bcc indium(1 1 1) surface, 6.6 Å thick film by MACE-MPA-0 (machine-learned potential) => surface energy 0.35 J m⁻² [lab value: In (I4/mmm): mean surface energy = 0.63 J/m² (generally measured just below melting point)]
RuIr [P4/mmm], (110) surface, 7.7 Å film by SevenNet-l3i5 (machine-learned potential) => surface energy 2.71 J m⁻²
vanadium(II) fluoride (VF2) [P42/mnm], (0 0 1) slab, 8.2 Å thick film by PBE => surface energy 0.96 J m⁻²
InGaN2 [P3m1], (11-20) surface, 6.7 Å film by PBE+D3(BJ) (remark: doubtful: it includes the strain energy of another functional's geometry) => surface energy 1.66 J m⁻²
magnesium phosphide (Mg3P2) [P-3m1], (11-20) slab, 8.3 Å thick film by PBE (remark: doubtful: it includes the strain energy of another functional's geometry) => surface energy 0.83 J m⁻²
ordered Hf0.5Ti0.5O2(1 0 0) surface [Pmn21], 5.8 Å thick film by PBE (remark: doubtful: it includes the strain energy of another functional's geometry) => surface energy 0.38 J m⁻²
InMgRuZr(1 1 0) surface [P4mm], 11.6 Å thick film by optB88-vdW (remark: doubtful: it includes the strain energy of another functional's geometry) => surface energy 1.49 J m⁻²
AlHgInO4(11-20) surface [R3m], 5.0 Å thick film by PBEsol+D3(BJ) (remark: doubtful: it includes the strain energy of another functional's geometry) => surface energy 1.41 J m⁻²
silicon carbide (SiC) [Ama2], (1 0 0) slab, 4.3 Å thick film by AM05 (remark: doubtful: it includes the strain energy of another functional's geometry) => surface energy 0.67 J m⁻² [lab value: SiC (phase not stated): mean surface energy = 2.8 J/m² (ceramic)]
ordered Ga0.8Al0.2As(0 1 0) surface [Cm], 6.0 Å thick film by r2SCAN (remark: doubtful: it includes the strain energy of another functional's geometry) => surface energy 0.79 J m⁻²
N2TaV(1 0 0) surface [Imm2], 5.8 Å thick film by MACE-MPA-0 (machine-learned potential) => surface energy 1.88 J m⁻²
ordered Ga0.5Al1.5S3(0 1 0) surface [Cm], 7.2 Å thick film by vdW-DF (remark: doubtful: it includes the strain energy of another functional's geometry) => surface energy 0.59 J m⁻²